Simulation summary

When a free-standing (111) film of 4 cation layers cut from polar orthorhombic (Pca21) ZrO2 (polar axis c, with 4 H2O taken up on each face and 1 × (H⁺ taken off on the positive face and H⁺ added on the negative face) per 46 Å² cell) is calculated with LDA on r²SCAN+rVV10 geometries (remark: not checked against measurements; some molecules are loosely bound and turn easily; sensitive to the arrangement of H), the vacuum level difference between the polar faces (positive minus negative) is 0.79 eV. We ran LDA on r²SCAN+rVV10 geometries on an isolated slab with 5 metal-atom layers built from bulk ferroelectric Pca21 Hf0.5Zr0.5O2 in the (111) orientation (c-axis polarization, alternating hafnium and zirconium planes, NH3 uptake of 1 per 45 Å² per side) (remark: not checked against measurements; sensitive to the arrangement of H) and found that its vacuum level difference between the polar faces (positive minus negative) is -1.40 eV. We ran HSE06 on r²SCAN+rVV10 geometries on an isolated slab with 6 metal-atom layers built from bulk ferroelectric Pca21 HfO2 in the (001) orientation (slab at -3% equibiaxial strain, polar axis along [001], coverage of 1 OH⁻ (positive face) and 1 H⁺ (negative face) per 25 Å²) (remark: not checked against measurements; sensitive to the arrangement of H) and found that its vacuum level difference between the polar faces (positive minus negative) is -0.53 eV.